First-principles data

- LiCdScCl6 (P-31c): r²SCAN E_form -1.98 eV/atom
- La6GeAs2Se3 (C2/m): r2SCAN+rVV10 resistivity–mean free path product along the worst axis 27.9 ×10⁻¹⁶ Ω m²
- Ni-Pt-Zn compound Ni2Pt9Zn (P4/mmm): r²SCAN size of the spin moment per nickel atom with spin-orbit interaction included 1.00 μ_B
- InGa2N3 (Cc): r2SCAN shifted to the HSE06 gap refractive index for 589 nm light polarised parallel to the c-axis 2.63, refractive index nb at 589 nm 2.66, refractive index along a* (λ = 589 nm) 2.66
- BaSeS2 (P-421m): r2SCAN+rVV10 bandgap pressure coefficient αP -3.0 meV/GPa, computed derivative of the band gap with respect to ln V 0.12 eV, computed derivative of the smallest direct gap with respect to ln V 0.12 eV, bulk modulus −V(∂P/∂V) 41.2 GPa
- Sc3CuIn3Si2 (scandium copper indium silicide) (P-62m): r²SCAN real part of the dielectric function at 633 nm 1.6, absorptive part ε2 of the complex permittivity for 633 nm light 24
- SrCeO2Br (Cmc21): r2SCAN+U mean Bader basin volume V_Bader of Sr 18.9 Å3, mean Bader basin volume V_Bader of Ce 21.5 Å3, mean Bader basin volume V_Bader of O 15.4 Å3, mean Bader basin volume V_Bader of Br 41.4 Å3
- V-Cr-Co compound V2CrCo (P4/mmm): r²SCAN σ_abs/V for a small spherical nanoparticle in water at λ = 400–700 nm 7.3 μm²/μm³, σ_abs/V for a small spherical nanoparticle in water at λ = 700–1350 nm 4.0 μm²/μm³
- AsS (P212121): r2SCAN+rVV10 shifted to the HSE06 gap long-wavelength index of refraction 2.54, high-frequency dielectric constant ε∞ 6.44, real refractive index (589 nm) 2.79, static electronic birefringence 0.287, birefringence Δn at 589 nm 0.450, E_onset (direct absorption, α = 1/μm) 2.54 eV; vs observed: AsS (realgar, P21/c): refractive index 2.684 (at 589 nm, biaxial crystal), size of the birefringence 0.166 (at 589 nm)
- Ca-Cu-Au compound Ca2CuAu (Amm2): r²SCAN elastic tensor component C44 23.8 GPa, elastic tensor component C55 26.6 GPa, elastic tensor component C66 23.9 GPa
- LaNiIrO6 (lanthanum nickel iridium oxide) (P312): r2SCAN+U size of the spin moment per nickel atom with spin-orbit interaction included 1.03 μ_B, size of the spin moment per iridium atom with spin-orbit interaction included 0.97 μ_B, size of the spin moment per oxygen atom with spin-orbit interaction included 0.19 μ_B
- Ni9GaSi2 (nickel gallium silicide) (P4/mmm): r²SCAN real part of the dielectric function at 633 nm -14, absorptive part ε2 of the complex permittivity for 633 nm light 29